Calculated properties

Hf2Nb2VC5 (R3m), Ti replacing vanadium, 1 in 4 by HSE06 → near-Fermi-level density of states (DOS, window half-width ≈ 0.4 eV) 0.254 states/eV per atom